Ca2CdSnH8 (calcium cadmium tin hydride) (P4mm, No. 99) / LDA / electronic DOS in a window of about ±0.4 eV centered on the Fermi energy 0.076 states/eV per atom
InLiO (indium lithium oxide) (P4/mmm, No. 123) / GGA-PBEsol (remark: doubtful: it includes the strain energy of another functional's geometry) / ΔHf -1.15 eV per atom
V2In4O9 (Pbam) / PBE+U / ΔHf -1.87 eV per atom
ScGaAlN3 (scandium gallium aluminum nitride) (I4mm, No. 107) / PW91 (remark: doubtful) / electron effective mass 0.26 mₑ